Si located at the Σ5 (001) twist grain boundary of bcc Mo, one segregated atom for every 0.99 nm² of boundary by DFT (PBEsol) (remark: the same calculation in r2SCAN missed its lab check) -> minimum segregation energy over all sites, relative to a substitutional site in bulk Mo (negative if bound) -0.80 eV